ordered K2.5Li0.5Sb (R-3m) was studied in hybrid DFT (HSE06) (remark: doubtful), where its reciprocal of the direction-averaged inverse hole effective mass equals 1.079 m_e.
A 2D form of scandium oxyiodide (C2/m) (1 layer) was studied in DFT (LDA), where its reciprocal of the direction-averaged inverse hole effective mass equals 0.467 m_e.
Al4 Cd1 P3 Sb1 Se1 (Pm) was studied in EV93, where its reciprocal of the direction-averaged inverse hole effective mass equals 0.346 m_e.
ScIn2Al2N5 (Cm) was studied in r2SCAN+SOC (remark: doubtful), where its reciprocal of the direction-averaged inverse hole effective mass equals 1.443 m_e.
ordered Hf0.5Zr0.5S0.5Se1.5 (Cm) was studied in DFT (LDA), where its reciprocal of the direction-averaged inverse hole effective mass equals 0.255 m_e.
A 2D form of O6 Pt2 Sn1 (C2/m) (1 layer) was studied in DFT-PBEsol, where its reciprocal of the direction-averaged inverse hole effective mass equals 1.469 m_e.
Within r2SCAN+rVV10, Br2 Cl4 K2 Mn1 (I4/mmm) (remark: doubtful) is found to have a reciprocal of the direction-averaged inverse hole effective mass of 1.373 m_e.
Within DFT (r2SCAN), Hg1 K1 Sn1 Te4 Tl1 (I222) is found to have a reciprocal of the direction-averaged inverse hole effective mass of 0.750 m_e, a Voigt–Reuss–Hill shear modulus of 11.63 GPa, a Hill Young's modulus E_H of 29.37 GPa, a mixing energy relative to Tl2HgSnTe4 and K2HgSnTe4 in the I-42m structure of -4.298 meV per atom, a ν_H of 0.262 and a polycrystalline longitudinal elastic wave velocity v_l of 2.361 km s⁻¹.
Mg1 Se4 Ta2 (Pnnm) was studied in SOGGA, where its reciprocal of the direction-averaged inverse hole effective mass equals 0.696 m_e, its Voigt–Reuss–Hill shear modulus equals 49.96 GPa, its Hill Young's modulus E_H equals 124.6 GPa, its maximum zone-centre phonon frequency ω_max of the modelled cell equals 342.7 cm^-1, its ν_H equals 0.247 and its polycrystalline longitudinal elastic wave velocity v_l equals 4.204 km s⁻¹.
ordered CuIn0.5Al0.5Te2 (I-42m) was studied in WC (remark: doubtful: the gap is so narrow that the bands may be inverted), where its reciprocal of the direction-averaged inverse hole effective mass equals 0.135 m_e.
Be1 Hg6 Mg1 S8 (F-43m) was studied in DFT (r2SCAN), where its reciprocal of the direction-averaged inverse hole effective mass equals 0.298 m_e and its mixing energy relative to BeHg3S4 and MgHg3S4 in the P-43m structure equals 15.51 meV per atom.
Within TASK, Li1 Lu3 Na2 Rh3 Sb3 (Imm2) is found to have a reciprocal of the direction-averaged inverse hole effective mass of 0.139 m_e.
SrAl2Ge2O8 (P-3) was studied in DFT-PBEsol (remark: doubtful), where its reciprocal of the direction-averaged inverse hole effective mass equals 5.681 m_e.
Within vdW-DF3-opt1, As1 Au1 K1 Rb1 (Ama2) (remark: doubtful) is found to have a reciprocal of the direction-averaged inverse hole effective mass of 1.621 m_e.
Within PBEsol+U, AcZnPO (P4/nmm) is found to have a reciprocal of the direction-averaged inverse hole effective mass of 0.395 m_e.
Within hybrid DFT (HSE06), ordered FrLiZn0.5Hg0.5Se2 (C222) is found to have a reciprocal of the direction-averaged inverse hole effective mass of 0.477 m_e.